PBEsol with the coupling to phonons gives LuNb3H8 (Pm-3m) an electronic heat capacity coefficient γel of 14.84 mJ/(mol K²).
PBEsol with the coupling to phonons gives La4InAl3 (Amm2) an electronic heat capacity coefficient γel of 9.36 mJ/(mol K²).
PBEsol with the coupling to phonons gives Ac2PdPt (#38) an electronic heat capacity coefficient γel of 7.50 mJ/(mol K²).
PBEsol with the coupling to phonons predicts that Zr4Cu3 (P6/mmm) has an electronic heat capacity coefficient γel of 73.22 mJ/(mol K²).